{"compound": "Ni2Zr2Sb (100)", "space_group": "P4/mbm, No. 127", "system": "10.2 Å film", "method": "AM05", "density of states within about 0.2 eV of the Fermi level [states/eV per atom]": 0.660}
{"compound": "CrW4Ta3 (110)", "space_group": "P4/mmm, No. 123", "system": "8.9 Å film", "method": "PET-OMat-S (machine-learned potential)", "surface energy [J/m²]": 2.77}
{"compound": "PtMg2S4", "space_group": "Imma, No. 74", "method": "DFT-r2SCAN", "remark": "doubtful: the gap is so narrow that the bands may be inverted", "mean electron mass [electron masses]": 0.38}
{"compound": "Ta2V3Ni", "space_group": "R-3m", "system": "neutral Ni vacancy, 24-atom cell", "method": "OFR2", "density of states within about 0.4 eV of the Fermi level [states/eV per atom]": 1.181}
{"compound": "NbTi4CN4", "space_group": "R-3m, No. 166", "system": "neutral missing titanium atom (next to 6 N), 40-atom cell, from the pure elements", "method": "DFT-r2SCAN", "defect formation energy [eV]": 3.29}
{"compound": "FrLi2As", "system": "(010) film, about 14 Å thick (on the ordered crystal's own axes), with Ag for the outermost Li", "method": "DFT-PBEsol", "ionization potential [eV]": 3.06}
{"compound": "Hf4S5Se3", "space_group": "P3m1, No. 156", "system": "neutral missing selenium atom (site 1 of 3), 36-atom cell, from the pure elements", "method": "r²SCAN+D3(BJ)", "defect formation energy [eV]": 3.91}
{"compound": "CrW3B4 (100)", "space_group": "Imm2, No. 44", "system": "7.7 Å film", "method": "DFT (LDA)", "theoretical band gap [eV]": 0.00}
{"compound": "Cu3AsS4", "space_group": "I-42m, No. 121", "method": "TM", "density of states within about 0.4 eV of the Fermi level [states/eV per atom]": 0.194}
{"compound": "Sc2SiGeO7", "space_group": "Imma, No. 74", "method": "r²SCAN0", "remark": "doubtful: it includes the strain energy of another functional's geometry", "energy of mixing from Sc2Si2O7 and Sc2Ge2O7 in the Fd-3m structure [meV/atom]": 1.854}
{"compound": "CaZnGa3", "space_group": "I-4m2", "method": "DFT-PBEsol", "remark": "without LO-TO splitting", "top optical phonon [cm⁻¹]": 248}
{"compound": "RhLaSr2", "space_group": "R3m, No. 160", "method": "PET-OMAD-S (machine-learned potential)", "remark": "without LO-TO splitting", "top optical phonon [cm⁻¹]": 138}
{"compound": "La8As3P3N", "space_group": "R-3m, No. 166", "system": "neutral missing arsenic atom, 30-atom cell", "method": "DFT-r2SCAN", "mean outward shift of the defect site's first shell of neighbours [Å]": 0.064, "largest shift of a host atom [Å]": 0.448}
{"compound": "ZnIr2Zr (110)", "space_group": "Fm-3m, No. 225", "system": "8.9 Å film", "method": "DFT-HSE06", "density of states within about 0.2 eV of the Fermi level [states/eV per atom]": 0.389}
{"compound": "delafossite ScAgO2", "space_group": "R-3m", "system": "(11-20) surface, 4.8 Å film", "method": "DFT-PBEsol", "ionization potential [eV]": 4.68}
{"compound": "SnPb4S5", "space_group": "C2/m, No. 12", "system": "neutral tin-on-lead antisite (site 1 of 2), 30-atom cell", "method": "rVV10", "mean outward shift of the defect site's first shell of neighbours [Å]": -0.042, "largest shift of a host atom [Å]": 0.054}
{"compound": "Rb3As2", "space_group": "C2/c, No. 15", "system": "barium substitutional on rubidium (10-fold site), 1 in 18", "method": "DFT-HSE06", "density of states within about 0.4 eV of the Fermi level [states/eV per atom]": 0.694}
{"compound": "GaAu2BaSi", "space_group": "Cmme, No. 67", "system": "palladium substitutional on gold (4-fold site), 1 in 12", "method": "DFT-PBEsol", "substitution energy [eV]": -0.45}
{"compound": "Sn5PbSe6", "space_group": "C2/m, No. 12", "system": "neutral missing tin atom (site 3 of 3), 36-atom cell, from the pure elements", "method": "DFT-HSE06", "remark": "doubtful: it includes the strain energy of another functional's geometry", "defect formation energy [eV]": 0.59}
{"compound": "hexagonal YH3O3", "method": "SCAN", "remark": "doubtful: it includes the strain energy of another functional's geometry", "energy of formation [eV per atom]": -2.16, "measured": "formation enthalpy -1431 kJ/mol, or -2.119 eV/atom (hexagonal)"}
{"compound": "ZnMg2N2", "space_group": "C2/m, No. 12", "method": "DFT-r2SCAN", "mean electron mass [electron masses]": 0.21}
{"compound": "Au9Ti", "space_group": "C2/m, No. 12", "system": "neutral titanium-on-gold antisite (site 2 of 5), 30-atom cell", "method": "DFT-HSE06", "density of states within about 0.4 eV of the Fermi level [states/eV per atom]": 0.330}
{"compound": "LaCa (110)", "space_group": "P4/nmm, No. 129", "system": "10.5 Å film", "method": "MS-B86bl", "remark": "doubtful", "density of states within about 0.2 eV of the Fermi level [states/eV per atom]": 1.408}
{"compound": "SnGe6Si", "space_group": "Cm, No. 8", "system": "neutral missing silicon atom (next to 4 Ge), 48-atom cell", "method": "DFT-PBEsol", "remark": "doubtful: it relaxed to a cell whose proportions differ from the given one's by over 8%", "density of states within about 0.4 eV of the Fermi level [states/eV per atom]": 0.155}
{"compound": "AgPd4Ca2Sb3", "space_group": "P-4m2, No. 115", "system": "neutral palladium-on-antimony antisite (4-fold site), 30-atom cell", "method": "WC", "density of states within about 0.4 eV of the Fermi level [states/eV per atom]": 0.480}
{"compound": "Pt4Fe3Ti2 (001)", "space_group": "C2/m, No. 12", "system": "23.0 Å film", "method": "DFT-HSE06", "remark": "doubtful: it includes the strain energy of another functional's geometry", "surface energy [J/m²]": 1.97}
{"compound": "LaBaNO (11-20)", "space_group": "R3m, No. 160", "system": "11.3 Å film", "method": "DFT-HSE06", "surface energy [J/m²]": 0.79}
{"compound": "MgCdZnSe3", "space_group": "Imm2", "method": "PBEsol+D3", "hole mass (harmonic mean over directions) [m_e]": 0.283}
{"compound": "AgAuSc (100)", "space_group": "P4/nmm, No. 129", "system": "7.0 Å film", "method": "DFT-HSE06", "density of states within about 0.2 eV of the Fermi level [states/eV per atom]": 0.414}
{"compound": "Al3Ru6Nb2Ti (001)", "space_group": "Immm, No. 71", "system": "12.9 Å film", "method": "DFT-PBEsol", "density of states within about 0.2 eV of the Fermi level [states/eV per atom]": 0.468}
{"compound": "CuRh2W", "system": "slab cut parallel to the (100) plane, about 8 Å thick ({110} on the underlying tetragonal axes), with Ni for the outermost Cu", "method": "DFT-HSE06", "work function [eV]": 4.74}
{"compound": "Co3RuSi8", "space_group": "Fmmm, No. 69", "system": "neutral silicon-on-cobalt antisite (site 2 of 2), 24-atom cell, from the pure elements", "method": "BEEF-vdW", "remark": "doubtful: it includes the strain energy of another functional's geometry", "defect formation energy [eV]": 1.95}